DFT results

| Compound | Method | r(C···H) of the scissile bond in the transition structure [Å] | H-O bond length in the transition state (forming bond) [Å] | ν‡ (magnitude of the imaginary frequency, fixed slab) [cm^-1] | Transition-state net Bader charge of the adsorbate [e] | Zero-point vibrational energy correction to the forward reaction barrier [eV] |
|---|---|---|---|---|---|---|
| elementary step CH3C(CH)CC(CH2)CH3* + O* → CH3C(CH)CC(CH)CH3* + OH* on Ru(10-11) | rev-vdW-DF2 | 1.56 | 1.29 | 1606 | -1.50 | -0.13 |